formula, space group, system, functional, remark, conduction-band effective mass [m₀]
Hf2O6PbSr, "I-42m, tetragonal", -, vdW-DF2, doubtful, 0.48
ordered CdS0.75Te0.25, "Cm, monoclinic", at 4 GPa, DFT-PBE, -, 0.11
Ga4InN6Y, "Cm, monoclinic", -, DFT-PBE, -, 0.16
manganese dioxide (MnO2), "P4_2nm, tetragonal", at 4 GPa, DFT-PBE, -, 1.35
AlGa4InSb6, "Cm, monoclinic", -, DFT-r2SCAN, doubtful: the gap is so narrow that the bands may be inverted, 0.03
AlBi2O6Sc, "R3, rhombohedral", -, DFT-PBE, -, 0.99
Ga8P7Sb, Cm, +1.5% uniaxial strain along [010], DFT-PBE, -, 0.15
Hf3S4Se2, -, "2D form, +1.5% biaxial strain in its plane", DFT-PBE, doubtful, 0.44
AsIn6P5, "Pmm2, orthorhombic", -, DFT (LDA), -, 0.03
ordered Mg0.375Zn0.625O, "Pm, monoclinic", -2% uniaxial strain along [001], PW91, -, 0.25
Ba3O9SrTa2, "P-3m1, trigonal", -4.5% biaxial strain in the (0001) plane, DFT-PBEsol, -, 0.57
Al3Ga5S2Se6, "P3m1, trigonal", "+2% biaxial strain in the (0001) plane, other dimensions held", DFT (LDA), -, 0.14